| compound | space group | theory | mean electron mass [electron masses] |
|---|---|---|---|
| CsSiS3 | #2 | r2SCAN | 0.95 |
| CsRbLi2Se2 | #99 | PBEsol | 0.26 |